First-principles data

- hR6-calcium disilicide: optB86b-vdW density of states within about 0.4 eV of the Fermi level 0.182 states/eV per atom
- Co₃N (tricobalt nitride) (P6₃22): LDA (VWN) density of states within about 0.4 eV of the Fermi level 1.316 states/eV per atom, spin polarisation near the Fermi level -35.16 %, largest spin moment on one atom 0.717 μB
- Mn₂FeSi (I4/mmm), neutral Mn_Fe defect, 32-atom supercell: PBEsol (remark: doubtful) density of states within about 0.4 eV of the Fermi level 0.937 states/eV per atom, spin polarisation near the Fermi level 70.60 %, net spin moment of the cell 15.13 μB, largest spin moment on one atom 2.280 μB
- Sc₃Ni₂In₄ (P-6), neutral Ni_In defect (11-fold site), 27-atom supercell: HSE06 density of states within about 0.4 eV of the Fermi level 0.347 states/eV per atom
- Y8BiTe4Se3 (R-3m), neutral Se interstitial, 32-atom cell: PBEsol density of states within about 0.4 eV of the Fermi level 0.421 states/eV per atom
- V4C2PS (P-6m2): LAK density of states within about 0.4 eV of the Fermi level 0.564 states/eV per atom
- Mg3AuAg2 (P-3m1), neutral Ag-on-Au antisite, 36-atom cell: HSE06 (remark: doubtful) density of states within about 0.4 eV of the Fermi level 0.233 states/eV per atom
- Co₃Ag₂ (P3m1): r2SCAN density of states within about 0.4 eV of the Fermi level 0.701 states/eV per atom, spin polarisation near the Fermi level -62.63 %, largest spin moment on one atom 2.063 μB